First-principles data

cubic Cs<sub>2</sub>NaAlF<sub>6</sub>
functional: PBEsol+D3
remark: doubtful: it includes the strain energy of another functional's geometry
formation energy per atom: -3.4 eV per atom

Zr<sub>3</sub>TaW<sub>8</sub> (P3m1)
functional: PET-OMat-S (machine-learned potential)
V/N: 18 Å³ per atom

Hf<sub>2</sub>Ni<sub>3</sub>Cu<sub>4</sub> (C2/m)
functional: PBEsol
compression modulus: 183 GPa

K<sub>2</sub>Cu<sub>2</sub>Si<sub>3</sub>C (I4mm)
functional: r²SCAN
m<sub>e</sub>*: 0.41 m_e

Nb2WMo4 (R3m), Ta substituting for Nb (site 1 of 2), 1 in 8
functional: vdW-DF3-opt2
remark: doubtful: it includes the strain energy of another functional's geometry
ΔE<sub>sub</sub>: -0.1 eV

CuSiAsS(11-20) surface (R3m), 9.4-Å-thick slab
functional: r²SCAN+SOC
IP: 5.2 eV

Zr<sub>3</sub>MnAl<sub>3</sub>Si<sub>2</sub> (P-62m)
functional: PBEsol
minimum optical phonon frequency ω<sub>min</sub> at the Γ point (imaginary modes negative): 136.3 1/cm

Sr3Ga2As4 (C2/c), Y substituting for Sr (6-fold site), 1 in 12
functional: r²SCAN
lattice parameter along the a axis: 13.44 Å
b-axis lattice constant: 10.53 Å
c-axis length: 6.801 Å
mean distance between the dopant and its 6 nearest neighbours: 2.988 Å
relative change in mean atomic volume: -1.285 %

B2 PdCu (Pm-3m)
functional: r²SCAN
mean density of states in a window of roughly ±0.4 eV centred on E<sub>F</sub>: 0.985 states/eV per atom

SnGe4Si7 (Cm)
functional: r²SCAN
calculated band gap E<sub>g</sub>: 0.4 eV

FeNb2S6 (C2/m)
functional: SOGGA
net magnetization: 0.2 μ_B/atom

corundum-type V<sub>2</sub>O<sub>3</sub> (R-3c)
functional: r²SCAN
lattice parameter along the a axis: 4.973 Å
c-axis length: 14.01 Å
experiment: a = 4.952, c = 14.003 Å (corundum, single crystal, metallic phase)